Calculated properties

formula, system, functional, remark, energy change on going from the polar form to this one [meV per 8-atom cell]
monolayer TiOBr2 in the NbOI2 structure, "in a form with the cell's two metals shifted opposite ways, on the polar form's lattice", DFT-PBEsol, not checked against measurements, 5.22